First-principles data

We ran DFT (r2SCAN) on an In atom (bonded to 6 O; 3.83 Å from the defect) at interstitial H (charge -1; as H on metal; nearest metals In at 1.7 Å, In at 2.3 Å, Ga at 3.0 Å, In at 3.1 Å and Ga at 3.1 Å) in amorphous In-Ga mixed oxide with a molar In-to-Ga ratio of 1:2 (remark: not checked against measurements; a learned potential made the glass; usually not the lowest form at this charge; without the cell's charged background, about 0.2 eV higher per unit of positive charge; with the core hole its sign may differ) and found that its In 1s binding energy shift in the initial-state approximation, relative to the In mean in the pristine film is 0.03 eV and its In 1s binding energy shift in the initial-state approximation, relative to the same atom without the defect is 0.20 eV.

We ran LAK on r2SCAN geometries on a Zn atom (bonded to 4 O; to 5 O without the defect; 3.64 Å from the defect) at an O vacancy with one H 3.7 Å away (charge -1; as H on metal; the missing O was bonded to 2 Ga and 1 Zn; the metals nearest to the vacant site are Zn at 1.4 Å, In at 1.9 Å, Zn at 2.3 Å, Ga at 3.0 Å and Zn at 3.3 Å) in amorphous multicomponent oxide with In, Ga and Zn cations in a mole ratio of 1:1:2 (remark: such values missed their lab check; a learned potential made the glass; metals trap two of the electrons, and in HSE06 such forms are almost never as stable as charge +1) and found that its ⁶⁷Zn quadrupolar coupling constant C_Q is -19.4 MHz.

We ran DFT-PBEsol on the band of the Ru-C stretch of CH bonded to two C and Ru (the higher in wavenumber of 2 such; 2 modes per cell) at the reacting site before the step O-H* + O-Ru(EtCp)* → (O)2Ru* + EtCpH (earlier: Ru(EtCp)(dmpd) binds at O-H and loses dmpd as Hdmpd; dmpd = 2,4-dimethylpentadienyl) on a-SiO$_2$ (4.1 OH/nm²) (1.5 nm² cell) (remark: one small patch, and a learned potential made the glass) and found that its average length of the bonds undergoing the stretching vibration is 2.084 Å.

When the etch step (*Ge)GeF3 → *GeF + GeF2(g) (GeF2 leaving; once the site has reacted with 2 HF) on Ge(111), with one H on each top Ge atom (1.25 nm² cell) is calculated with HSE06-D3(BJ)//r2SCAN+rVV10 (remark: its k-points omit Γ, so the gap may be too wide), the calculated band gap of the thin slab before the reaction step, including surface states is 1.85 eV, the slab HOMO energy vs. vacuum before the reaction step is -5.63 eV, the E$_{LUMO}$ (slab, before reaction, vs. vacuum) is -3.78 eV and the calculated thin-slab band gap including surface states at the transition state is 0.78 eV.

We ran PBEsol on HSE06 geometries on an As dangling bond (backed by two Ga and one In) with added F (charge -2; 0.7 Å into the amorphous Al2O3 from the interface; nearest its centre are As at 1.5 Å, F at 1.5 Å and Al at 1.5 Å) in a stack of Al$_2$O$_3$-on-In$_{0.5}$Ga$_{0.5}$As heterostructure with (110) substrate orientation (remark: atoms' shifts narrowly missed their lab check; one small model of the interface; the alloy is an ordered stand-in; the passivant doesn't stay bonded at the defect; the defect has rebonded away from its first site) and found that its change in initial-state O 1s binding energy caused by the defect at one atom 2.9 Å from its centre is -0.50 eV, its change in initial-state Al 2p binding energy caused by the defect at one atom 3.1 Å from its centre is -0.43 eV, its change in initial-state O 1s binding energy caused by the defect at one atom 3.1 Å from its centre is -1.02 eV, its change in initial-state Ga 2p binding energy caused by the defect at one atom 3.1 Å from its centre is -0.42 eV, its change in initial-state O 1s binding energy caused by the defect at one atom 3.7 Å from its centre is -0.56 eV and its initial-state ΔBE(Al 2p) due to the defect (single atom, lower ΔBE of 2 site types 3.8 Å from defect center) is -0.86 eV.

When an O atom (bonded to 1 H at 1.01 Å, 1 Si at 1.65 Å and 1 Hf at 2.24 Å; bonded to the added H; 0.2 Å into the amorphous HfO2 from the interface) at interstitial H (charge +1; 0.1 Å into the amorphous SiO2 from the interface) in a stack of all-amorphous HfO$_2$-on-SiO$_2$ stack is calculated with HSE06 ΔSCF (remark: atoms' shifts narrowly missed their lab check; one small model of the interface), the ΔE$_B$(O 1s) relative to the same atom in the defect-free system is 2.54 eV.

When the aqueous cleavage of the Si-H bond of Si(OSiH3)(SiH3)2-H (a cluster model of silicon's native oxide) by acid hydrolysis with H3O⁺ (3 further explicit waters, etchant at 1 mol/L, direct path with no adduct) is calculated with ωB97M-V/SMD//B3LYP-D4 (remark: this method missed its lab check; the change with temperature is unreliable; a structure keeps a stray imaginary mode; probably too high, as the hydronium must stay beside the bond), the Gibbs energy of activation at 80 °C taken as the largest increase from the reactants or any preceding minimum is 139.6 kJ/mol, the common logarithm of the transition-state theory (TST) rate per bond per second in 1 molar etchant at 80 °C is -7.8, the Gibbs energy of activation at 160 °C taken as the largest increase from the reactants or any preceding minimum is 155.5 kJ/mol and the common logarithm of the transition-state theory (TST) rate per bond per second in 1 molar etchant at 160 °C is -5.8.

When an extra Sn atom in amorphous ZrO2 (mean over cells' lowest sites) is calculated with DD-PBE0 on r2SCAN geometries (remark: not checked against measurements; a learned potential made the glass), the (4+/2+) defect level above the top of the valence band is 3.21 eV and the (2+/0) defect level above the top of the valence band is 4.31 eV.

We ran TASK on r2SCAN geometries on rutile GeO$_2$ (P42/mnm) with a 4.17% Ta fraction on the Ge sublattice (1.5×10²¹ cm⁻³) (periodic array of neutral dopants, at the undoped r2SCAN lattice, no spin-orbit coupling) (remark: not checked against measurements) and found that its calculated mean energy of the majority-spin Ta d level in the gap relative to the VBM is 3.42 eV, its calculated bottom of the majority-spin Ta d level in the gap, above the valence band edge is 3.41 eV, its calculated top of the majority-spin Ta d level in the gap above the valence band edge is 3.44 eV, its occupation of the Ta d level in the gap, majority spin is 100 % and its fraction on Ta of the majority-spin Ta d level in the gap is 77 %.

When the dissociation of adsorbed AlI$_3$ into adsorbed AlI$_2$ and I on Al/Ni-terminated NiAl(110) with 7.5 preadsorbed Cl atoms per nm² (0.94 nm² cell) is calculated with harmonic transition-state theory on optB88-vdW//rev-vdW-DF2 (remark: the same calculation in rev-vdW-DF2 missed its lab check on clean surfaces' barriers; the saddle has no imaginary mode on a rigid slab; any barrier to entering the layer is left out; may be too fast, as any rise to the separated fragments isn't counted), the log10 of the probability of reaction per impinging gas molecule at 300 °C, provided the layer does not block it is 0.0.

We ran PBEsol on r2SCAN+rVV10 geometries on (0001)-oriented wurtzite AlN between short-circuited (110)-oriented HfN electrodes (8 cation planes thick, rock-salt HfN strained to fit the film, abrupt single-domain model) (remark: the same calculation in HSE06 missed its lab check) and found that its n-type Schottky barrier with polarisation pointing away from the interface is 2.37 eV, its electron barrier height for polarization directed toward the interface is 1.37 eV, its Φ$_p$ (P pointing away from the interface) is 1.82 eV and its p-type Schottky barrier with polarisation pointing towards the interface is 2.82 eV.

When the etch reaction BaF2(s) + HNMe2(g) → BaF(NMe2)(g) + HF(g) of bulk BaF2 (Fm-3m) is calculated with r2SCAN+rVV10, the overall energy of reaction per atom etched is 5.74 eV.

We ran ωB97X-D3(BJ) on the gas-phase reaction WCl5 + Si(OSiH3)3 → WCl4 + SiCl(OSiH3)3 (second reactant: a molecular model of an E′ centre, which is a threefold Si with an unpaired electron; surface modeled: silica) and found that its distance between the W and Cl atoms of the reacting bond in the first reactant is 2.30 Å, its first-reactant Mayer bond order for the W–Cl bond that undergoes reaction is 1.10 and its net charge on the W atom in reactant 1 by Hirshfeld partitioning is 0.51 e.

When one impact of a neutral 25 eV Ar atom on Si(100)-(2×1), with one H on each dimer atom, after adding 2.5 HCl per nm² (incident along the normal, on a line that passes 0.89 Å from H 0.8 Å below the top and 0.40 Å from Si 2.1 Å below the top, slab at 0 K, depths below the host's highest atom, negative above it) is calculated with r2SCAN molecular dynamics (remark: one trajectory, not a mean), the projectile kinetic energy at 1.2 fs is 25.01 eV, the projectile kinetic energy at 7.1 fs is 24.89 eV, the projectile kinetic energy at 13.1 fs is 24.03 eV, the projectile kinetic energy at 19 fs is 21.55 eV, the projectile kinetic energy at 25.6 fs is 17.37 eV and the projectile kinetic energy at 31.2 fs is 9.04 eV.

When a N–As defect pair (N$_\text{i}$–As$_\text{N}$) in wurtzite GaN (P6$_3$mc, #186) (net spin 1 μB at charge 0 and 0 μB at charge -1) is calculated with DD-r2SCAN (remark: the pair isn't bound at some charges; such values missed their lab check), the relaxation energy in charge state 0, from the equilibrium geometry of charge state -1 is 0.61 eV, the Huang–Rhys factor on the q = 0 potential energy surface, starting from the q = -1 structure is 19, the effective phonon energy at charge 0, 0/-1 configuration coordinate is 27 meV, the relaxation energy in charge state -1, from the equilibrium geometry of charge state 0 is 0.54 eV, the Huang–Rhys factor on the q = -1 potential energy surface, starting from the q = 0 structure is 17 and the effective phonon energy at charge -1, 0/-1 configuration coordinate is 26 meV.

When an O atom (bonded to 3 In and 1 Zn; to 3 In and 2 Zn without the defect; 2.93 Å from the defect) at an O vacancy (charge +2; the missing O was bonded to 1 In and 3 Zn; nearest metals Zn at 2.2 Å, Zn at 2.4 Å, Zn at 2.4 Å, In at 2.6 Å and Zn at 3.1 Å) in amorphous In-Zn mixed oxide with a molar In-to-Zn ratio of 1:3 is calculated with DFT (r2SCAN) (remark: such values missed their lab check; a learned potential made the glass), the ¹⁷O NMR quadrupolar coupling parameter C_Q is -1.52 MHz and the quadrupolar asymmetry parameter η$_Q$ is 0.63.

When the Mo monomer on Cu(100) with a quarter of the first-layer atoms replaced by W is calculated with RPBE (remark: the same calculation in r2SCAN+rVV10 missed its lab check on metal adatoms; a lower site may have been missed; the adatom is metastable, as it's lower once it enters or rearranges the surface; the adatom is partly embedded, or the surface buckles under it; the added element's arrangement is assumed), the adsorption energy relative to the free atom (negative = bound) is -5.048 eV.

We ran HSE06 ΔSCF on r2SCAN geometries on an O atom (neighbours In at 2.12 Å (which has 6 O), In at 2.15 Å (6 O), In at 2.21 Å (6 O)) in amorphous In$_2$O$_3$ (defect-free, quenched sample 5) (remark: not checked against measurements; a learned potential made the glass) and found that its O 1s XPS binding energy shift vs. the mean over O atoms in the defect-free film is -0.08 eV.

When a Si–Cl defect pair (Si$_\text{Zr}$–Cl$_\text{O}$) in baddeleyite (ZrO$_2$) (charge -1, on the O site with 3 Zr at 2.05 to 2.16 Å, atom: Si with 3 O at 1.68 to 1.78 Å, part of the defect) is calculated with DFT (r2SCAN), the ground-state partial charge on silicon from Bader analysis is 1.90 e.

We ran DD-PBE0 on r2SCAN geometries on an additional cobalt atom in the amorphous Ge$_2$As$_3$Se$_5$ matrix (charge -1, Fermi level at mid-gap, mean over cells' lowest sites) (remark: not checked against measurements; a learned potential made the glass; the guest binds to a flaw of the glass in some cells) and found that its solution energy (atomic Co reference) is -3.74 eV.

We ran r2SCAN + transition-state theory with a kT/h prefactor on a twofold-coordinated N with a dangling bond (bonded to two Si) near Si$_3$N$_4$/Al$_{0.25}$Ga$_{0.75}$N interfaces on polar Al$_{0.25}$Ga$_{0.75}$N faces (2.7 Å into the amorphous Si3N4 from interface 1, the metal face, (0001), of Al0.25Ga0.75N against Si3N4, total charge +1, reaction: among the atoms of N-H + H on an anion, a step that breaks Al-H, N-H and N-H and forms H-H and N-H) (remark: one path at one site in one model; a more direct path may be much lower; not checked against measurements) and found that its log10 of the zero-point-energy-corrected forward reaction frequency in Hz (s⁻¹) at 125 °C is -13.3, its log10 of the zero-point-energy-corrected forward reaction frequency in Hz (s⁻¹) at 400 °C is -2.3, its zero-point-corrected log10 of the reverse reaction rate in s⁻¹ at 125 °C is -13.3 and its zero-point-corrected log10 of the reverse reaction rate in s⁻¹ at 400 °C is -2.4.

We ran LAK on r2SCAN geometries on an O atom (bonded to 4 In at 2.13 to 2.44 Å) in amorphous In-Zn mixed oxide with a molar In-to-Zn ratio of 5:1 (defect-free, quenched sample 7) (remark: such values missed their lab check; a learned potential made the glass) and found that its ¹⁷O NMR quadrupolar coupling parameter C_Q is 2.01 MHz.

When a Ga atom (neighbours O at 1.86, 1.92 and 2.05 Å; H at 1.71 Å; nearest metal Ga at 2.58 Å; 1.43 Å from the defect) at an O vacancy holding one H (charge -1; as H on metal; the missing O was bonded to 2 Ga and 1 Zn; nearest metals Ga at 1.4 Å, Ga at 1.6 Å, Zn at 1.7 Å, Zn at 3.2 Å and Zn at 3.3 Å) in amorphous Ga-Zn mixed oxide with a molar Ga-to-Zn ratio of 1:5 is calculated with r2SCAN ΔSCF (remark: not checked against measurements; a learned potential made the glass; it may ionize in a larger cell; metals trap two of the electrons, and in HSE06 such forms are almost never as stable as charge +1; without the cell's charged background, about 0.2 eV higher per unit of positive charge), the Ga 2p XPS binding energy shift vs. the mean over Ga atoms in the defect-free film is -0.36 eV.

We ran RPBE//rev-vdW-DF2 on WBr5(ads) on Si-terminated t-WSi2(112) (Cl precoverage = 6.4 nm⁻²) (1.24 nm² surface supercell) (remark: the same calculation in rev-vdW-DF2 missed its lab check on clean surfaces; the surface itself rearranges; the layer rearranges into a higher form than its reference, and a lower one may exist; the layer has a lower arrangement that the search missed; may include a further rebuilding of the surface; it binds differently on the clean surface) and found that its shift in adsorption energy vs. the clean surface (positive if weaker) is 2.71 eV.